* aqueous-phase [Al(OH)₂(H₂O)₃]+, trigonal bipyramidal, singlet: ωB97M-V/SMD//B3LYP-D4 with no outer waters minimum aluminum–hydroxide Wiberg bond index 0.64, highest WBI among the Al–OH bonds 0.65, WBI_min(Al–OH2) 0.32, max Wiberg BO for Al–aqua bonds 0.37